DFT results

When an O atom (bonded to 2 In and 1 Ga; 3.48 Å from the defect) at interstitial H (charge -1; as a hydroxyl; nearest metals Zn at 2.3 Å, Zn at 2.4 Å, Ga at 3.0 Å, In at 3.0 Å and Zn at 3.0 Å) in a-InGaZnO4 (low density, 5.53 g/cc) is calculated with LAK on r²SCAN geometries (remark: such values missed their lab check; a learned potential made the glass; metals trap two of the electrons, and in HSE06 such forms are almost never as stable as charge +1; includes a lasting rearrangement of the glass), the quadrupole coupling C_Q of ¹⁷O is 4.90 MHz.